Calculated properties

Formula  Space group  Functional  ρ(300 K) for 8 nm × 8 nm wire from r2SCAN [micro-ohm cm]
hexagonal Sc₂H₂S  P6₃/mmc, #194  r²SCAN  49.4